Computed values

DFT (PBE) gives thallium lithium indium chloride (Tl₂LiInCl₆) (P-3m1, no. 164) (-2% strain applied along the [0001] axis) a strain energy Es of 1.174 meV/atom and an applied uniaxial stress (σ > 0 for tension) of -0.547 GPa. DFT (PBEsol) predicts that lanthanum yttrium aluminum oxide (LaYAl₂O₆) (I-42m, no. 121) (+0.5% strain applied along the [001] axis) has a strain energy Es of 0.214 meV/atom and an applied uniaxial stress (σ > 0 for tension) of 1.485 GPa. PET-OMAD-S (machine-learned potential) predicts that yttrium aluminum oxide (YAl₃O₆) (C2/m, no. 12) ((001) plane strained biaxially by -1.2%) has a strain energy Es of 3.537 meV/atom and a mean in-plane stress σ∥ (positive = tensile) of -4.155 GPa. CHGNet 0.3.0 (machine-learned potential) predicts that CaLaAuSi3 (Amm2) (-2.25% biaxial strain in the (001) plane, other dimensions held) has a strain energy Es of 8.497 meV/atom and a mean in-plane stress σ∥ (positive = tensile) of -2.928 GPa.